Simulation summary

## orthorhombic Hf<sub>3</sub>NbCN<sub>3</sub> (Pmm2)
HSE06 hybrid DFT results
remark: doubtful: the k-mesh, or the interpolation on it, may be too coarse
density of electronic states g(E) within roughly 0.2 eV on either side of the Fermi level: 0.237 states/eV per atom

## orthorhombic Ti<sub>3</sub>Nb (Cmcm)
WC results
density of electronic states g(E) within roughly 0.2 eV on either side of the Fermi level: 1.293 states/eV per atom

## La3ZnIn2 (P4/mmm), +2.25% biaxial strain in the (001) plane, other dimensions held
DFT-LDA results
density of electronic states g(E) within roughly 0.2 eV on either side of the Fermi level: 0.888 states/eV per atom
strain energy: 9.336 meV atom⁻¹
mean in-plane normal stress in the tension-positive convention: 2.436 GPa

## tetragonal Mo<sub>2</sub>IrZn (P4/mmm)
r2SCAN meta-GGA results
density of electronic states g(E) within roughly 0.2 eV on either side of the Fermi level: 0.839 states/eV per atom
average electron speed at the Fermi level: 3.988 10⁵ m/s

## tetragonal TiAu<sub>4</sub> (I4/m), +2.4% biaxial (110) strain at constant perpendicular cell length
DFT (PBEsol) results
remark: doubtful: the average over energy may be far from the value at the Fermi level itself, and can even change the other way
density of electronic states g(E) within roughly 0.2 eV on either side of the Fermi level: 0.729 states/eV per atom

## rhombohedral Sr<sub>2</sub>PtRh<sub>3</sub> (R-3m)
DFT (PBEsol) results
density of electronic states g(E) within roughly 0.2 eV on either side of the Fermi level: 0.902 states/eV per atom
Hill-averaged shear modulus G<sub>H</sub>: 55.46 GPa
Young's modulus (Voigt–Reuss–Hill average): 145.6 GPa
elastic stiffness c11: 200.0 GPa
elastic stiffness c12: 103.1 GPa
elastic stiffness c13: 83.75 GPa

## Y2VAu3 (R-3m)
rVV10 results
density of electronic states g(E) within roughly 0.2 eV on either side of the Fermi level: 1.231 states/eV per atom
near-E<sub>F</sub> spin polarization: 19.18 %
largest atomic spin magnetic moment: 2.204 Bohr magnetons

## hexagonal ZrNbC (P-62m)
LAK results
density of electronic states g(E) within roughly 0.2 eV on either side of the Fermi level: 0.739 states/eV per atom

## TaWMo2As4 (Pmm2), on the lattice of TaWMo2P4
r2SCAN meta-GGA results
density of electronic states g(E) within roughly 0.2 eV on either side of the Fermi level: 0.427 states/eV per atom

## Heusler TiPd<sub>2</sub>In
HISS results
density of electronic states g(E) within roughly 0.2 eV on either side of the Fermi level: 0.629 states/eV per atom
average electron speed at the Fermi level: 4.367 10⁵ m/s
Hill-averaged shear modulus G<sub>H</sub>: 40.55 GPa
Young's modulus (Voigt–Reuss–Hill average): 112.4 GPa
elastic stiffness c11: 186.0 GPa
elastic stiffness c12: 152.2 GPa

## HfTi2Au (P4/mmm)
DFT (PBEsol) results
density of electronic states g(E) within roughly 0.2 eV on either side of the Fermi level: 0.958 states/eV per atom
average electron speed at the Fermi level: 2.333 10⁵ m/s
Hill-averaged shear modulus G<sub>H</sub>: 53.11 GPa
Young's modulus (Voigt–Reuss–Hill average): 140.5 GPa
elastic stiffness c11: 216.5 GPa
elastic stiffness c12: 70.17 GPa

## VSeTe (C2/m)
PBEsol+SOC results
density of electronic states g(E) within roughly 0.2 eV on either side of the Fermi level: 0.681 states/eV per atom
largest atomic spin magnetic moment: 0.789 Bohr magnetons
max. abs. orbital moment on a single atom: 0.003 Bohr magnetons